| Formula | Symmetry | System | Functional | Remark | Result |
|---|---|---|---|---|---|
| dimagnesium silicide | Fm-3m | - | DD-RSH-CAM | - | calculated excess of the least direct gap over the band gap by DD-RSH-CAM 1.87 eV |
| UFe2Si2 | I4/mmm | - | r2SCAN, from the optical spectrum | - | plasma energy of the free electrons 3.63 eV |
| OTeZr | P4/nmm | - | a fit to the RPA's screening (on r2SCAN's bands) | - | inverse range of the screening 1.31 Å⁻¹ |
| lutetium orthoaluminate | Pnma | temperature: 300, mass of: Lu, mass: 88.9 | Boltzmann equation in r2SCAN, with Lu's mass set to 88.9 | - | share of the lattice thermal conductivity that is tunnelling between modes at 300 K by the Boltzmann equation in r2SCAN, with one element's mass changed 4.73 %; share of the heat-carrying phonons' scattering that is by four-phonon collisions at 300 K by the Boltzmann equation in r2SCAN, with one element's mass changed 3.9 %; free path beyond which half of the heat is carried at 300 K by the Boltzmann equation in r2SCAN, with one element's mass changed 74.3 nm; lattice thermal conductivity along a at 300 K by the Boltzmann equation in r2SCAN, with one element's mass changed 10.74 W/(m K); lattice thermal conductivity along b at 300 K by the Boltzmann equation in r2SCAN, with one element's mass changed 12.22 W/(m K); lattice thermal conductivity along c at 300 K by the Boltzmann equation in r2SCAN, with one element's mass changed 11.95 W/(m K) |
| Ca3LiO6Os | R-3c | - | DFT-HSE06 | - | calculated least direct gap 2.71 eV |
| silver(I) cyanide | R3m | - | r2SCAN+rVV10 | - | magnetic moment 0.00 μB/atom |
| C3Cr2Dy2 | C2/m | - | DFT-r2SCAN | 4f moments left out | magnetic moment 0.00 μB/atom |
| COZr2 | R-3m | - | DFT-r2SCAN | - | formation energy -1.97 eV/atom |